DFT results

Within SOGGA11, a neutral gallium-on-silver antisite (Ga_Ag) in rhombohedral LaAu4AgGa2 [R-3m, No. 166] (32-atom supercell) is found to have an average DOS within approximately ±0.4 eV of the Fermi level of 0.378 states/eV per atom. Within DFT-r2SCAN, zinc on the nickel site (Zn_Ni) (site 2 of 3) in orthorhombic MnFe3PtNi3 [Imm2, No. 44] (16.7% Zn-doped) is found to have an average DOS within approximately ±0.4 eV of the Fermi level of 0.628 states/eV per atom, a spin polarisation of the electronic states near the Fermi level of -51.05 %, a net spin magnetic moment per cell of 27.73 μB and a largest local magnetic moment (spin contribution) of 3.481 μB. Within DFT-HSE06, tetragonal Y3ZrRh4 [P4/mmm, No. 123] is found to have an average DOS within approximately ±0.4 eV of the Fermi level of 0.446 states/eV per atom. Within N12, a neutral Se-on-S antisite (site 3 of 3) in TiPt4S3Se7 [P3m1] (45-atom cell) (remark: doubtful: the average over energy may be far from the value at the Fermi level itself, and can even change the other way) is found to have an average DOS within approximately ±0.4 eV of the Fermi level of 0.260 states/eV per atom. Zn substituting for Ni in Ti3Ni [Pm-3n] (1 in 8) was studied in r2SCAN+rVV10, where its average DOS within approximately ±0.4 eV of the Fermi level equals 1.187 states/eV per atom. Within HSEsol, a neutral missing selenium atom (V_Se) in trigonal Pd2SnSe3 [P-3, No. 147] (36-atom supercell) is found to have an average DOS within approximately ±0.4 eV of the Fermi level of 0.333 states/eV per atom. W3Mo [C2/m] was studied in rev-vdW-DF2, where its average DOS within approximately ±0.4 eV of the Fermi level equals 0.529 states/eV per atom. Within DFT-r2SCAN, As substituting for Sb in EuMg2Sb2 [P-3m1] (16.7% As) is found to have an average DOS within approximately ±0.4 eV of the Fermi level of 1.261 states/eV per atom, a spin polarisation of the electronic states near the Fermi level of 98.26 %, a net spin magnetic moment per cell of 21 μB and a largest local magnetic moment (spin contribution) of 6.559 μB. monoclinic ordered Sn0.4Ge0.6 [Cm, No. 8] was studied in HISS, where its average DOS within approximately ±0.4 eV of the Fermi level equals 0.020 states/eV per atom. Within rMS-RPBEl, selenium on the molybdenum site (Se_Mo) in cubic perovskite BaMoO3 (12.5% Se-doped) is found to have an average DOS within approximately ±0.4 eV of the Fermi level of 0.372 states/eV per atom. A neutral missing zirconium atom (V_Zr) (14-fold site) in trigonal Zr6PdBi2 [P31m, No. 157] (27-atom supercell) was studied in BEEF-vdW, where its average DOS within approximately ±0.4 eV of the Fermi level equals 0.920 states/eV per atom. Within DFT-HSE06, tin on the gallium site (Sn_Ga) in trigonal Sc2Ir3Ga [P-3m1, No. 164] (1 out of 6) is found to have an average DOS within approximately ±0.4 eV of the Fermi level of 0.263 states/eV per atom. Within vdW-DF3-opt2, tetragonal Cu4NiAgAl6 [I4/mmm, No. 139] is found to have an average DOS within approximately ±0.4 eV of the Fermi level of 0.231 states/eV per atom. monoclinic HfNbV2O8 [Cm, No. 8] was studied in r2SCAN+rVV10, where its average DOS within approximately ±0.4 eV of the Fermi level equals 0.089 states/eV per atom, its spin polarisation of the electronic states near the Fermi level equals 99.52 % and its largest local magnetic moment (spin contribution) equals 1.298 μB. tetragonal La4CuZn [P4/mmm, No. 123] was studied in vdW-DF-cx, where its average DOS within approximately ±0.4 eV of the Fermi level equals 1.316 states/eV per atom. Within DFT-r2SCAN, SrTiIr [P4/nmm] is found to have an average DOS within approximately ±0.4 eV of the Fermi level of 0.865 states/eV per atom. Ti substituting for Ni in L10 NiPt [P4/mmm] (1 in 16) was studied in DFT-r2SCAN, where its average DOS within approximately ±0.4 eV of the Fermi level equals 1.000 states/eV per atom, its spin polarisation of the electronic states near the Fermi level equals -58.53 %, its net spin magnetic moment per cell equals 18.3 μB and its largest local magnetic moment (spin contribution) equals 0.973 μB. monoclinic ordered Sb3Te1.5Se0.5 [Pm, No. 6] was studied in DFT-PBEsol, where its average DOS within approximately ±0.4 eV of the Fermi level equals 0.462 states/eV per atom and its mixing energy relative to Sb3Te2 and Sb3Se2 in the R-3m structure equals 4.812 meV per atom. TaPd [P4/mmm] was studied in OFR2, where its average DOS within approximately ±0.4 eV of the Fermi level equals 0.714 states/eV per atom. Pd substituting for Ir (12-fold site) in Hf3Ir5B2 [P4/mbm] (10% Pd) was studied in DFT-HSE06, where its average DOS within approximately ±0.4 eV of the Fermi level equals 0.238 states/eV per atom. A neutral scandium-on-cobalt antisite (Sc_Co) in hexagonal Sc2Co3Pt [P63/mmc, No. 194] (36-atom supercell) was studied in DFT-PBEsol, where its average DOS within approximately ±0.4 eV of the Fermi level equals 0.995 states/eV per atom, its spin polarisation of the electronic states near the Fermi level equals -23.96 %, its net spin magnetic moment per cell equals 12.89 μB and its largest local magnetic moment (spin contribution) equals 1.078 μB. Within HISS, a neutral Ni vacancy (site 1 of 2) in FePdNi6 [P-6m2] (24-atom cell) (remark: doubtful: the cells may be in different spin or electronic states, so their differences needn't come from the stated change) is found to have an average DOS within approximately ±0.4 eV of the Fermi level of 0.211 states/eV per atom, a spin polarisation of the electronic states near the Fermi level of -12.08 % and a net spin magnetic moment per cell of 25.13 μB. Within BEEF-vdW, tetragonal La5GaSe4 [I4/m, No. 87] is found to have an average DOS within approximately ±0.4 eV of the Fermi level of 0.595 states/eV per atom. A neutral titanium interstitial (Ti_i) in tetragonal Ti2Ge [P4/nmm, No. 129] (24-atom supercell) was studied in DFT (LDA), where its average DOS within approximately ±0.4 eV of the Fermi level equals 0.924 states/eV per atom.